First-principles data

compound  symmetry  case  theory  MLIP migration energy for vacancy-mediated Na diffusion along the most favorable pathway [eV]
Na2Te  Fm-3m  ion: Na, by: vacancy, directions: 1  a learned potential (on structures that it relaxed and DFT didn't)  0.27